Calculated properties

ScHfZr2 in Pnma, no. 62, (001) facet, d_slab = 19.2 Å by r²SCAN -> calculated bandgap energy 0.00 eV
LuScO2 in R-3m, no. 166, (11-20) facet, d_slab = 3.5 Å by r²SCAN -> calculated bandgap energy 0.00 eV